{"formula": "alpha-quartz SiO2", "sg": "P3221", "case": "B on Si's site next to Zr on Si's site, charge 0, spin 1/2, about C1 symmetry, nucleus: Si with 4 O at 1.60 to 1.61 Å, 4.3 Å from the atom with the most spin", "xc": "DD-PBE0 on HSE06 geometries", "Voronoi atomic spin population ρ [electrons]": 0.000}
{"formula": "hexagonal La2O3", "case": "complex of a N-on-O substitution and a La vacancy defect, charge +2, at a 4-fold site of O, C1 symmetry, atom: the defect's N, with 2 O and 1 La as neighbours", "xc": "DFT-r2SCAN", "highest local vibrational mode (LVM) frequency with only this atom allowed to move [cm^-1]": 1035, "single-atom vibrational frequency along the axis of intermediate stiffness with all other atoms frozen [cm^-1]": 958, "lowest principal Einstein frequency of the atom with the rest of the lattice held fixed [cm^-1]": 179}
{"formula": "monoclinic HfO2", "sg": "P21/c", "case": "Mg on Hf's site next to N on O's site, charge 0, spin 1/2, on the O site with 3 Hf at a mean 2.08 Å, about C1 symmetry, nucleus: Mg with 6 O at 2.01 to 2.29 Å and 1 N at 2.37 Å, part of the defect, 2.37 Å from the atom with the most spin", "xc": "DFT-HSE06", "C_Q(²⁵Mg) [MHz]": 5.65, "EFG asymmetry parameter η": 0.40, "Voronoi atomic spin population ρ [electrons]": 0.012, "PAW-sphere s spin population of the atom [electrons]": -0.001, "d contribution to the site's PAW-sphere spin magnetisation [electrons]": 0.002}
{"formula": "the aqueous cleavage of the Ge-O bond of Ge(OH)3-OSiH3 (a cluster model of SiGe's oxide) by oxalic acid", "case": "3 further explicit waters, etchant at 1 mol/L, associative path", "xc": "ωB97M-V/SMD//B3LYP-D4", "remark": "this method missed its lab check", "electronic energy of the third intermediate (an adduct) with respect to the isolated reactants [kJ mol⁻¹]": -81.2, "electronic energy of TS4 (H transfer) relative to the separated reactants [kJ mol⁻¹]": -66.5, "ΔE_el for separated reactants → Int4 (adduct) [kJ mol⁻¹]": -71.5, "electronic energy of transition state 5 (H transfer) vs. separated reactants [kJ mol⁻¹]": -55.6, "electronic energy of the fifth intermediate (adduct) relative to the separated reactants [kJ mol⁻¹]": -60.4, "electronic energy of the sixth transition state relative to the separated reactants (H transfer) [kJ/mol]": -43.7}